Simulation summary

[DD-PBE0 on HSE06 geometries] diamond cubic Si [Fd-3m], Au on Si's site next to In on Si's site, charge -1, spin 1/2, about Cs symmetry, nucleus: Si with 4 Si at 2.35 to 2.37 Å, 2.36 Å from the atom with the most spin, mean of 2 alike (remark: the isotropic part lacks core polarization): A_iso(²⁹Si) = -12.3 MHz, b(²⁹Si) (A∥ = a + 2b) = -3.50 MHz
[DFT (r2SCAN)] N4 Si3(11-21) surface [P63/m], β-Si3N4-type structure, 13.8 Å slab, relaxed in the 1×1 cell, a corrugated cut whose sides interlock by 0.52 Å, with Si outermost on both sides, for the Si atom 0.39 Å below the outermost atom (remark: a lower structure may be missing; may depend on the slab's thickness): out-of-plane displacement Δz from the bulk site (positive outward) = -0.31 Å, in-plane shift Δr∥ from the bulk lattice site = 0.18 Å, Bader charge = 2.96 e, closest Si-N contact = 1.602 Å